BaSrAu (#12) / r²SCAN+rVV10 / layer spacing in the crystal 7.30 Å / shortest contact between layers 4.58 Å